{"formula": "(0001) surface of β-Si3N4 bearing 6.0 NH2 and 6.0 NH per square nanometer", "case": "band of the antisymmetric N-H stretch of hydrogen-bonded NH2 bonded to Si (one mode per cell) at the reacting site after the step N-H* + MoF6 → N-MoF5* + HF, 1.5 nm² cell", "xc": "r²SCAN+rVV10", "remark": "such values missed their lab check in r2SCAN+rVV10; the product may have lower forms; rough for a hydrogen-bonded group", "ν_anh (Morse estimate) [cm-1]": 3417}